First-principles data

With r²SCAN, we obtain for an O atom (bonded to 1 In and 2 Ga; 3.54 Å from the defect) at an O vacancy holding one H (charge +1; as H on metal; the missing O was bonded to 2 In, 1 Ga and 1 Zn; nearest metals Ga at 1.8 Å, Zn at 2.0 Å, In at 2.5 Å, In at 3.1 Å and In at 3.7 Å) in amorphous InGaZnO4 of low density (5.24 g/cm³) (remark: not checked against measurements; a learned potential made the glass; without the cell's charged background, about 0.2 eV higher per unit of positive charge; with the core hole its sign may differ) an initial-state O 1s binding-energy shift (relative to its element's mean in the defect-free film) of 0.07 eV and an initial-state O 1s binding-energy shift (relative to the same atom without the defect) of -0.27 eV.